crystal	symmetry	theory	result
rhombohedral Hg5S2Se2Te	R3m	Stillinger-Weber (force field)	shear modulus (Hill average) 18.17 GPa; Young's modulus (Hill average) 48.99 GPa; elastic constant C11 76.90 GPa; elastic constant C12 42.46 GPa; elastic constant C13 40.03 GPa; elastic constant C33 86.77 GPa
monoclinic MgPbSn4S6	P2/m	r2SCAN	shear modulus (Hill average) 30.79 GPa; Young's modulus (Hill average) 77.20 GPa; highest zone-centre vibration of the computed cell 257.5 cm⁻¹; Poisson's ratio (Hill average) 0.254; longitudinal speed of sound in a polycrystal 4.248 km/s; transverse speed of sound in a polycrystal 2.440 km/s